Compound, Space group, System, Theory, Remark, Result
Cs2CaMnF6, Fm-3m, "Cl substituting for F, 1 in 18", vdW-DF2, -, total spin moment ms of the cell 15 μ_B; maximum atom-resolved spin moment 4.557 μ_B
HgZn3Se4(11-20) slab, P3m1, 4.1 Å slab, DFT-HSE06, -, surface energy σ 0.18 J/m²
LaRuIn, P31m, "neutral vacant Ru site (next to 3 In and 6 La), supercell of 27 atoms", DFT-HSE06, -, density of states N(E) averaged over approximately EF ± 0.4 eV 0.617 states/eV per atom
KI2, C2/m, -, HSE06+BSE, -, Eb^exc of the direct-exciton ground state 2.075 eV
Mg3HfCo8, P3m1, "neutral Mg-on-Co antisite (site 4 of 4), 36-atom cell, from the pure elements", DFT-r2SCAN, doubtful: it includes the strain energy of another functional's geometry, ΔEf 1.52 eV
NaBa3Ta2O9, P-3m1, -, HISS, -, density of states N(E) averaged over approximately EF ± 0.4 eV 0.490 states/eV per atom
Cs2SnHgBr6(10-10) slab, R-3, 9.2 Å slab, DFT-r2SCAN, "doubtful: the cells may differ in a second way, such as a distortion that only some of them made, so their differences needn't come from the stated change", ionization potential 6.07 eV
K2Mo3As3, P-6m2, "vanadium at the Mo position (site 2 of 2), 1 out of 12", PET-OMat-S (machine-learned potential), -, energy of substitution -0.03 eV
Cr2CoB2, P4/mbm, -, DFT-r2SCAN, -, density of states N(E) averaged over approximately EF ± 0.4 eV 0.557 states/eV per atom; spin polarization near the Fermi level 44.16 %; maximum atom-resolved spin moment 1.733 μ_B
Nb4Mo, I4/m, "(110) surface, 10.3 Å film", HSE12, doubtful: it includes the strain energy of another functional's geometry, surface energy σ 2.56 J/m²
Sc4Ir2Pt(10-11) slab, R-3m, 7.7 Å slab, r2SCAN-L, -, electron work function 2.91 eV
ScFeC2(100) slab, P4/nmm, 5.0 Å slab, DFT-r2SCAN, -, net magnetic moment μ 0.57 μB per atom
LaRh2B2N(100) slab, I4/mmm, 9.7 Å slab, MS0, doubtful: it includes the strain energy of another functional's geometry, surface energy σ 2.01 J/m²
Sn3Si13, Cm, "neutral vacant Si site (site 6 of 13), 48-atom cell, Si-rich growth conditions", DFT-HSE06, doubtful: it includes the strain energy of another functional's geometry, ΔEf 1.79 eV
PtCoNiCu3, Cm, -, DFT-r2SCAN, -, net magnetic moment μ 0.41 μB per atom
LaCN2F(110) slab, P2_1/m, 9.4 Å slab, DFT-HSE06, -, calculated energy band gap 4.30 eV
LaCuO2, P6_3/mmc, "Lu at the La position, 1 out of 8", DFT-HSE06, -, calculated largest energy gap near the Fermi level 3.940 eV; calculated HOMO-LUMO gap 3.940 eV
HfRuSi(100) slab, Pnma, 6.4 Å slab, DFT-HSE06, -, calculated energy band gap 0.00 eV
Ga3AlN4, Fmm2, "neutral vacant N site (site 1 of 4), relative to the pure elements, supercell of 32 atoms", DFT-HSE06, -, ΔEf 4.51 eV
Ta5Nb3, P4/mmm, -, BEEF-vdW, -, density of states N(E) averaged over approximately EF ± 0.2 eV 1.476 states/eV per atom
V2IrTe6(010) slab, C2/m, 4.0 Å slab, DFT-HSE06, doubtful: it includes the strain energy of another functional's geometry, surface energy σ 0.64 J/m²
Sr2RuCoO6, C2/m, "neutral Co vacancy, 40-atom cell", DFT-HSE06, -, total spin moment ms of the cell 21 μ_B; maximum atom-resolved spin moment 3.173 μ_B
Ta2NiSi2(100) slab, C2/m, 8.3 Å slab, TASK, -, electron work function 4.15 eV
Sr7PbO8, Fm-3m, -, r2SCAN+rVV10, -, conduction-band effective mass 0.60 m0